Simulation summary

* adsorbed CH2CNCCH on Co/Si-terminated CoSi2(110): detailed balance with unit sticking on optB88-vdW//rev-vdW-DF2 (remark: the same calculation in rev-vdW-DF2 missed its lab check on binding energies) log10 of the desorption rate constant in s⁻¹ at 200 °C -20.6, log10 of the desorption rate constant in s⁻¹ at 300 °C -13.4, log10 of the desorption rate constant in s⁻¹ at 400 °C -8.3
* cubic aluminium arsenide, Al_As, spin-polarized, total moment 2 μB at charge state +2 and 3 μB at charge state +1: DD-r2SCAN (remark: one charge is never the lowest (negative U); such values missed their lab check) ħΩ (charge +2, +2/+1 configuration coordinate) 14 meV, energy released on relaxing charge state +1 from the equilibrium geometry of charge state +2 to its own 0.82 eV, Huang–Rhys factor for lattice relaxation after the charge-state change +2 → +1, evaluated in charge state +1 25, ħΩ (charge +1, +2/+1 configuration coordinate) 32 meV, PL FWHM (0 K, electron capture, initial charge +2) 0.34 eV
* amorphous Si3N4 with 4.3 F and 4.3 NH per nm², etch step ClF3(g) → ClF2 (on a further N) + F (on the site's own Si), with none of the surface's bonds parted (the first reaction of ClF3 near the Si-N back bond of (*N)SiF3; once the site has reacted with 2 HF), at a site with one Si that starts bonded to F at 1.57, F at 1.58, F at 1.58 and N at 1.67 Å, 1.16 nm² cell: HSE06-D3(BJ)//r2SCAN+rVV10 (remark: not checked against measurements; one patch of a glass that a learned potential made; one site of one small amorphous model; the surface is metastable, as it has a lower form) E_ads = E(surface + reactant) − E(surface) − E(reactant) -0.83 eV
* bixbyite diindium trioxide, N_O–Zn_In center, charge +4, C1 symmetry, atom: the defect's N, with 2 O and 1 Zn as neighbours: r²SCAN (remark: the defect has a further local mode, which wasn't calculated) largest principal self-force constant with all other atoms frozen 57.5 eV/Å², on-site force constant along the intermediate principal axis (all other atoms fixed) 55.8 eV/Å², minimum principal value of the onsite force-constant tensor Φ_ii (all other atoms clamped) 2.40 eV/Å²
* O vacancy in the vicinity of the a-SiO2/a-Al2O3 interface, 0.5 Å into the amorphous Al2O3 from interface 2, total charge +1, reaction: H in the O vacancy → the vacancy + H on a nearby anion: HSE06 + transition-state theory with a kT/h prefactor (remark: one path at one site in one model; not checked against measurements) log10 k_f (k_f in s⁻¹, ZPE-corrected) at 125 °C -15.6, log10 k_f (k_f in s⁻¹, ZPE-corrected) at 400 °C -3.7, common logarithm of the zero-point-corrected back-reaction rate in s⁻¹ at 125 °C -1.9, common logarithm of the zero-point-corrected back-reaction rate in s⁻¹ at 400 °C 4.4
* Pca2_1 Hf0.5Zr0.5O2:(Gd,Si) with 6.25% Gd and 3.12% Si on the cation sublattice and 1.56% charge-compensating V_O on the O sublattice, cell and ions relaxed to zero stress, single Zr15Hf14Gd2SiO63 SQS cell, single-domain state, 1 along the long axis, 3 along P measured from the fluorite phase: PBEsol (remark: not checked against measurements) piezoelectric strain constant d33 -0.6 pm/V, piezoelectric strain constant d31 -0.5 pm/V, piezoelectric strain constant d32 -2.1 pm/V, piezoelectric strain constant d15 2.5 pm/V, piezoelectric strain constant d24 14.0 pm/V, clamped-film piezoelectric coefficient d33,f along c -1.50 pm/V
* single Nb atom adsorbed at the B step edge (triangular microfacet) of Al(111): r2SCAN+rVV10 (remark: the adatom is metastable, as it's lower once it enters or rearranges the surface; the adatom is partly embedded, or the surface buckles under it) total-energy difference, adatom at the base of the step minus adatom on the terrace -1.504 eV
* bare Co(0001) slab, surface Co atom (bonded to 9 Co, and to Cl of the adsorbate; 0.1 Å above the adsorbate-free surface's top heavy atom; one of 6 alike) beside intact adsorbed TiCl4, coverage 1.19 × 10¹⁴ cm⁻²: RPBE ΔSCF on r2SCAN+rVV10 geometries (remark: its lab check passed, but had no case like this; its calibration, in a metal, may not carry over; about the mean of a spin-split line) Co 2p3/2 binding energy (referenced to the Fermi level, calibrated to one measured line) 778.06 eV
* Hf substituting for W in amorphous W4N, sample mean, one value per site: PBEsol on r2SCAN geometries (remark: not checked against measurements; a learned potential made the glass; some hops don't start from their lowest state; sites were chosen for an easy hop of the host's atom) barrier to jump into a neighbouring W vacancy 0.14 eV
* amorphous Mo48Si12O40, melt-quenched: LDA on PBEsol geometries (remark: its elements have begun to separate, so it may depend on the cell's size; a learned potential made the glass) electronic DOS N(ε_F) per atom 0.39 states/(eV atom)
* a Si dangling bond (backed by three Si) with B in place of the Si near the interface of SiO2 on Si0.75Ge0.25(001) strained to Si, 0.8 Å into the Si0.75Ge0.25 from interface 2: HSE06 (remark: one site in one model) net spin moment of the cell at charge -1 1 μB, distance from the B atom to its nearest bonded neighbor, Si, in the -1 charge state 2.031 Å, q_IAO(B), charge state -1 -0.69 e, maximum Hirshfeld spin moment on a single atom (B), charge state -1 0.40 μB
* amorphous oxide with a metal composition of In:Ga:Zn = 2:1:3, O atom (bonded to 4 Zn at 1.92 to 2.05 Å), undefected host, quenched structure no. 6: HSE06 on r2SCAN geometries (remark: such values missed their lab check; a learned potential made the glass) ¹⁷O quadrupolar coupling constant C_Q 2.63 MHz
* MoOCl4* → MoCl4* + O* on Mo(321) precovered with 5.4 Si/nm², slab area 1.11 × 10⁻¹⁴ cm² per cell: harmonic transition-state theory on RPBE//rev-vdW-DF2 (remark: it may split as it lands; the barrier may be too high, as the path starts above the reactants' lowest state; may be too fast, as any rise to the separated fragments isn't counted; further bonds break past the saddle) log₁₀ of the forward rate constant k_f (s⁻¹) at 200 °C 7.0, log₁₀ of the forward rate constant k_f (s⁻¹) at 300 °C 8.1, log₁₀ of the forward rate constant k_f (s⁻¹) at 400 °C 8.8
* bilayer MgCl2 in the antiparallel AbC CbA configuration, site order: bottom to top, uppercase = anion: HSE06-D3(BJ) on r2SCAN+rVV10 geometries (remark: not checked against measurements; sensitive to the layer spacing, which this method didn't relax) total energy relative to the AbC AcB stacking 52.72 meV per unit cell
* initially clean Rh(111) after adsorption of 12.1 F atoms per nm², removal of one surface atom as RhF3(g), periodic surface cell, 0.75 nm² in area: rev-vdW-DF2//r2SCAN+rVV10 (remark: not checked against measurements; a rebuilt layer, which a real surface needn't reach; an upper bound; r2SCAN+rVV10's magnetism here may be an artefact) E_removal (easiest site found, any ligands from the surface) 2.85 eV
* pentatitanium trisilicide in P63/mcm, one H atom captured by the Si monovacancy, H coordination: 3 Ti, incl. E_f(V_Si) vs. elemental Si, H source: H2 gas: PBEsol on rescaled r2SCAN geometries (remark: not checked against measurements) solution energy without ZPE correction 3.09 eV, solution energy including r2SCAN zero-point energy 3.15 eV